Calculated properties

We ran Boltzmann transport with scattering in proportion to the density of states (r2SCAN's bands fitted to HSE06's, with spin-orbit coupling) on rock salt LiCl (temperature: 900, bands: hse06, doping: 21) and found that its thermoelectric power for 10²¹ electrons/cm³ at 900 K assuming a relaxation time inversely proportional to the density of states is -29 uV/K and its Seebeck coefficient at 900 K and a hole concentration of 10²¹ cm⁻³ with a scattering rate proportional to the density of states is 247 uV/K.